{"formula": "amorphous In-Ga-Zn oxide (In:Ga:Zn = 2:1:2)", "case": "O atom (bonded to 1 In, 1 Ga and 1 Zn; 3.86 Å from the defect) at interstitial H (charge -1; as a hydroxyl; nearest metals Zn at 2.5 Å, In at 2.6 Å, Ga at 2.6 Å, Zn at 2.6 Å and Zn at 2.7 Å)", "xc": "HSE06 on r2SCAN geometries", "remark": "such values missed their lab check; a learned potential made the glass; it may ionize in a larger cell; metals trap two of the electrons, and in HSE06 such forms are almost never as stable as charge +1", "¹⁷O quadrupolar coupling constant C_Q [MHz]": 3.25}
{"formula": "a-InGaZnO4 (cooling rate 3 K/ps)", "case": "O atom (bonded to 1 In, 1 Ga and 2 Zn at 1.84 to 2.24 Å), defect-free quenched configuration #3", "xc": "LAK on r2SCAN geometries", "remark": "such values missed their lab check; a learned potential made the glass", "¹⁷O quadrupolar coupling constant C_Q [MHz]": -2.66}
{"formula": "amorphous indium gallium zinc oxide with an atomic ratio of In:Ga:Zn = 3:1:1", "case": "O atom (bonded to 3 In and 1 Zn at 1.96 to 2.26 Å), defect-free quenched configuration #1", "xc": "r2SCAN with semicore states", "remark": "such values missed their lab check; a learned potential made the glass", "¹⁷O quadrupolar coupling constant C_Q [MHz]": -2.32}
{"formula": "amorphous In-Zn mixed oxide with a molar In-to-Zn ratio of 1:1", "case": "O atom (bonded to 1 In and 3 Zn at 1.90 to 2.09 Å), defect-free quenched configuration #2", "xc": "r2SCAN", "remark": "such values missed their lab check; a learned potential made the glass", "¹⁷O quadrupolar coupling constant C_Q [MHz]": -2.16, "EFG asymmetry parameter η": 0.75}
{"formula": "amorphous indium gallium zinc oxide with an atomic ratio of In:Ga:Zn = 4:2:3", "case": "O atom (bonded to 2 In and 1 Ga; 3.53 Å from the defect) at an O vacancy holding two H (charge 0; as two H on metals; the missing O was bonded to 3 In and 1 Zn; nearest metals Zn at 2.1 Å, In at 2.2 Å, In at 2.3 Å, In at 2.5 Å and Zn at 3.1 Å)", "xc": "r2SCAN", "remark": "such values missed their lab check; a learned potential made the glass", "¹⁷O quadrupolar coupling constant C_Q [MHz]": 5.14, "EFG asymmetry parameter η": 0.17}
{"formula": "amorphous In-Ga-Zn oxide (In:Ga:Zn = 5:1:3)", "case": "O atom (bonded to 3 In and 1 Zn; 2.93 Å from the defect) at interstitial H (charge +1; as a hydroxyl; nearest metals Zn at 2.4 Å, In at 2.7 Å, Ga at 2.8 Å, In at 2.8 Å and Zn at 3.0 Å)", "xc": "LAK on r2SCAN geometries", "remark": "such values missed their lab check; a learned potential made the glass", "¹⁷O quadrupolar coupling constant C_Q [MHz]": 2.55}
{"formula": "amorphous indium gallium zinc oxide with an atomic ratio of In:Ga:Zn = 1:3:6", "case": "O atom (bonded to 1 In, 1 Ga and 2 Zn; 2.85 Å from the defect) at an O vacancy holding one H (charge -1; as H on metal; the missing O was bonded to 1 In, 2 Ga and 1 Zn; nearest metals Ga at 1.7 Å, Ga at 1.7 Å, Zn at 1.9 Å, In at 2.6 Å and Ga at 3.2 Å)", "xc": "r2SCAN", "remark": "such values missed their lab check; a learned potential made the glass; metals trap two of the electrons, and in HSE06 such forms are almost never as stable as charge +1", "¹⁷O quadrupolar coupling constant C_Q [MHz]": 3.32, "EFG asymmetry parameter η": 0.30}
{"formula": "amorphous In-Ga oxide (In:Ga = 1:2)", "case": "O atom (bonded to 1 In and 2 Ga; 3.27 Å from the defect) at interstitial H (charge -1; as H on metal; nearest metals Ga at 1.5 Å, Ga at 2.2 Å, Ga at 2.8 Å, Ga at 3.1 Å and Ga at 3.7 Å)", "xc": "LAK on r2SCAN geometries", "remark": "such values missed their lab check; a learned potential made the glass; usually not the lowest form at this charge; includes a lasting rearrangement of the glass", "¹⁷O quadrupolar coupling constant C_Q [MHz]": -5.34}
{"formula": "amorphous indium gallium zinc oxide with an atomic ratio of In:Ga:Zn = 2:3:1", "case": "O atom (bonded to 3 Ga; 2.79 Å from the defect) at an O vacancy (charge +2; the missing O was bonded to 1 In and 2 Ga; nearest metals In at 2.2 Å, Ga at 2.2 Å, Ga at 2.3 Å, In at 3.4 Å and Zn at 3.4 Å)", "xc": "HSE06 on r2SCAN geometries", "remark": "such values missed their lab check; a learned potential made the glass", "¹⁷O quadrupolar coupling constant C_Q [MHz]": 5.24}
{"formula": "amorphous In-Ga mixed oxide with a molar In-to-Ga ratio of 1:1", "case": "O atom (bonded to 4 In; 2.51 Å from the defect) at an O vacancy holding one H (charge -1; as H on metal; the missing O was bonded to 4 In; nearest metals In at 2.1 Å, In at 2.3 Å, In at 2.3 Å, In at 2.6 Å and Ga at 3.1 Å)", "xc": "r2SCAN", "remark": "such values missed their lab check; a learned potential made the glass; it may ionize in a larger cell; metals trap two of the electrons, and in HSE06 such forms are almost never as stable as charge +1", "¹⁷O quadrupolar coupling constant C_Q [MHz]": -3.09, "EFG asymmetry parameter η": 0.54}
{"formula": "amorphous In-Zn oxide (In:Zn = 1:2)", "case": "O atom (bonded to 2 In and 1 Zn; 3.99 Å from the defect) at an O vacancy holding one H (charge -1; as H on metal; the missing O was bonded to 2 In and 2 Zn; nearest metals Zn at 1.9 Å, Zn at 2.0 Å, In at 2.2 Å, In at 2.4 Å and Zn at 3.3 Å)", "xc": "LAK on r2SCAN geometries", "remark": "such values missed their lab check; a learned potential made the glass; it may ionize in a larger cell; metals trap two of the electrons, and in HSE06 such forms are almost never as stable as charge +1; the sign means little, as η is near 1", "¹⁷O quadrupolar coupling constant C_Q [MHz]": -1.90}
{"formula": "amorphous indium gallium zinc oxide with an atomic ratio of In:Ga:Zn = 1:1:4", "case": "O atom (bonded to 1 Ga and 3 Zn; 3.42 Å from the defect) at an O vacancy holding one H (charge +1; as H on metal; the missing O was bonded to 1 Ga and 2 Zn; nearest metals Ga at 1.7 Å, Zn at 1.9 Å, Zn at 2.9 Å, Ga at 3.4 Å and Zn at 3.4 Å)", "xc": "LAK on r2SCAN geometries", "remark": "such values missed their lab check; a learned potential made the glass", "¹⁷O quadrupolar coupling constant C_Q [MHz]": 3.44}
{"formula": "amorphous indium gallium zinc oxide with an atomic ratio of In:Ga:Zn = 10:1:1", "case": "O atom (bonded to 2 In and 2 Ga; 3.37 Å from the defect) at interstitial H (charge -1; as H on metal; nearest metals In at 1.8 Å, In at 2.7 Å, In at 2.7 Å, In at 3.1 Å and In at 3.1 Å)", "xc": "HSE06 on r2SCAN geometries", "remark": "such values missed their lab check; a learned potential made the glass; usually not the lowest form at this charge; the sign means little, as η is near 1", "¹⁷O quadrupolar coupling constant C_Q [MHz]": -1.56}
{"formula": "amorphous Ga-Zn oxide (Ga:Zn = 1:5)", "case": "O atom (bonded to 1 Ga and 3 Zn at 1.86 to 2.08 Å), defect-free, quenched sample 1", "xc": "r2SCAN with semicore states", "remark": "such values missed their lab check; a learned potential made the glass", "¹⁷O quadrupolar coupling constant C_Q [MHz]": -2.04}
{"formula": "amorphous indium gallium zinc oxide with an atomic ratio of In:Ga:Zn = 1:2:1", "case": "O atom (bonded to 1 In, 2 Ga and 1 Zn at 1.84 to 2.25 Å), defect-free quenched configuration #3", "xc": "LAK on r2SCAN geometries", "remark": "such values missed their lab check; a learned potential made the glass", "¹⁷O quadrupolar coupling constant C_Q [MHz]": 2.42}
{"formula": "amorphous Ga-Zn mixed oxide with a molar Ga-to-Zn ratio of 2:1", "case": "O atom (bonded to 2 Ga and 2 Zn at 1.86 to 2.49 Å), defect-free quenched configuration #2", "xc": "HSE06 on r2SCAN geometries", "remark": "such values missed their lab check; a learned potential made the glass", "¹⁷O quadrupolar coupling constant C_Q [MHz]": 5.58}
{"formula": "amorphous indium gallium zinc oxide with an atomic ratio of In:Ga:Zn = 2:1:3", "case": "O atom (bonded to 1 In and 3 Zn; 3.58 Å from the defect) at an O vacancy holding one H (charge +1; as H on metal; the missing O was bonded to 2 In, 1 Ga and 1 Zn; nearest metals In at 2.1 Å, In at 2.3 Å, Ga at 2.3 Å, Zn at 3.0 Å and Zn at 3.4 Å)", "xc": "LAK on r2SCAN geometries", "remark": "such values missed their lab check; a learned potential made the glass", "¹⁷O quadrupolar coupling constant C_Q [MHz]": -1.82}
{"formula": "amorphous indium gallium zinc oxide with an atomic ratio of In:Ga:Zn = 5:1:6", "case": "O atom (bonded to 2 In, 1 Ga and 1 Zn; 3.06 Å from the defect) at an O vacancy holding one H (charge +1; as H on metal; the missing O was bonded to 3 In; nearest metals In at 2.1 Å, In at 2.3 Å, In at 2.6 Å, In at 2.9 Å and In at 3.3 Å)", "xc": "HSE06 on r2SCAN geometries", "remark": "such values missed their lab check; a learned potential made the glass", "¹⁷O quadrupolar coupling constant C_Q [MHz]": -1.25}
{"formula": "amorphous Ga2O3", "case": "O atom (bonded to 3 Ga; 3.20 Å from the defect) at an O vacancy (charge +2; the missing O was bonded to 2 Ga; nearest metals Ga at 2.4 Å, Ga at 2.7 Å, Ga at 3.0 Å, Ga at 3.3 Å and Ga at 3.5 Å)", "xc": "r2SCAN", "remark": "such values missed their lab check; a learned potential made the glass", "¹⁷O quadrupolar coupling constant C_Q [MHz]": 4.59, "EFG asymmetry parameter η": 0.55}
{"formula": "amorphous indium gallium zinc oxide with an atomic ratio of In:Ga:Zn = 1:3:2", "case": "O atom (bonded to 1 In, 1 Ga and 1 Zn; 4.00 Å from the defect) at interstitial H (charge -1; as a hydroxyl; nearest metals Zn at 2.6 Å, Ga at 2.6 Å, Ga at 2.7 Å, In at 3.3 Å and In at 3.3 Å)", "xc": "r2SCAN", "remark": "such values missed their lab check; a learned potential made the glass; metals trap two of the electrons, and in HSE06 such forms are almost never as stable as charge +1", "¹⁷O quadrupolar coupling constant C_Q [MHz]": 4.68, "EFG asymmetry parameter η": 0.68}
{"formula": "In2O3 (amorphous)", "case": "O atom (bonded to 3 In; 2.83 Å from the defect) at an O vacancy (charge +2; the missing O was bonded to 3 In; nearest metals In at 2.4 Å, In at 2.6 Å, In at 2.8 Å, In at 3.8 Å and In at 3.9 Å)", "xc": "LAK on r2SCAN geometries", "remark": "such values missed their lab check; a learned potential made the glass", "¹⁷O quadrupolar coupling constant C_Q [MHz]": 5.11}
{"formula": "amorphous Ga-Zn mixed oxide with a molar Ga-to-Zn ratio of 1:2", "case": "O atom (bonded to 1 Ga and 3 Zn at 1.84 to 2.09 Å), defect-free quenched configuration #1", "xc": "HSE06 on r2SCAN geometries", "remark": "such values missed their lab check; a learned potential made the glass; the sign means little, as η is near 1", "¹⁷O quadrupolar coupling constant C_Q [MHz]": -2.87}
{"formula": "amorphous indium gallium zinc oxide with an atomic ratio of In:Ga:Zn = 1:1:2", "case": "O atom (neighbours Ga at 1.87 Å (which has 4 O), Zn at 1.91 Å (5 O), In at 2.13 Å (4 O), Zn at 2.16 Å (3 O); 2.5 Å from the defect) at interstitial H (charge -1; as H on metal; nearest metals Zn at 1.7 Å, Zn at 1.9 Å, In at 2.2 Å, Zn at 2.7 Å and Ga at 3.5 Å)", "xc": "HSE06 on r2SCAN geometries", "remark": "such values missed their lab check; a learned potential made the glass; usually not the lowest form at this charge", "¹⁷O quadrupolar coupling constant C_Q [MHz]": 3.12, "EFG asymmetry parameter η": 0.36}